First-principles data

With r²SCAN+U, we obtain for MgMnFeO4 (P4_122) an average atomic basin volume of magnesium from Bader analysis of 5.3 Å³, an average atomic basin volume of manganese from Bader analysis of 7.8 Å³, an average atomic basin volume of iron from Bader analysis of 7.6 Å³ and an average atomic basin volume of oxygen from Bader analysis of 13.8 Å³.
With r2SCAN meta-GGA, we obtain for CaPt5Ga2 (Immm) an average atomic basin volume of calcium from Bader analysis of 13.4 Å³, an average atomic basin volume of platinum from Bader analysis of 20.3 Å³ and an average atomic basin volume of gallium from Bader analysis of 11.7 Å³.